Computed values

As on Si's site next to interstitial C in diamond cubic Si (space group Fd-3m) (charge 0, spin 1/2, about Cs symmetry, nucleus: Si with 4 Si at 2.35 to 2.36 Å, 5.38 Å from the atom with the most spin, mean of 2 alike) was studied in r2SCAN on HSE06 geometries (remark: sensitive to the k-mesh), where its spin density integrated over the atom's Voronoi cell equals 0.011 electrons.